LDA predicts that the (100) facet of Cs2HgSnTe4 (I-42m) (13.5 Å film) has an electron affinity of 4.12 eV.

HISS predicts that the (11-20) facet of V3PO7 (R3m) (8.0 Å film) has an electron affinity of 3.01 eV.

HSEsol predicts that the (010) surface of CsRbTlSb (Imm2) (9.3 Å film) has an electron affinity of 2.02 eV.

r²SCAN+D4 gives a 2D slab of CdZn2Se3 (P2_1/m) (1 layer) an electron affinity of 3.71 eV.

SCAN gives the (110) facet of BaSrCdPBi (Cmc2_1) (13.3 Å film) an electron affinity of 2.13 eV.

mTASK predicts that the (11-20) surface of GaBN2 (P3m1) (8.6 Å film) has an electron affinity of 1.64 eV.

HSEsol predicts that the (11-20) facet of ordered In0.5Al1.5NP (P3m1) (5.3 Å film) has an electron affinity of 3.98 eV.

HISS gives a 2D slab of In2Po5 an electron affinity of 3.55 eV.

TM gives the (100) facet of TlSe-type In0.5Ga0.5Te (8.3 Å film) an electron affinity of 4.70 eV.

HISS gives the (010) facet of NaO (Immm) (4.8 Å film) an electron affinity of 1.37 eV.

HSE06+D3 predicts that a 2D slab of ordered InTe0.5S0.5 (R3m) (1 layer) (remark: doubtful) has an electron affinity of 4.46 eV.

r²SCAN gives the (11-20) facet of ordered Sn0.25Ge0.75 (R3m) (6.3 Å film, hydrogen-capped) an electron affinity of 3.45 eV.